DFT results

monoclinic Cu2GeS3 (Cc) by r2SCAN+rVV10 → net spin moment 0.00 μB/atom
monoclinic Nd₂Er₃Te₆ (C2/m, No. 12) by r2SCAN+rVV10 (remark: 4f moments left out) → net spin moment 0.00 μB/atom
rhombohedral ThNbC₂ (R-3m, No. 166) by r2SCAN+rVV10 → net spin moment 0.00 μB/atom
Y3SnC (Pm-3m) by DFT-r2SCAN → net spin moment 0.00 μB/atom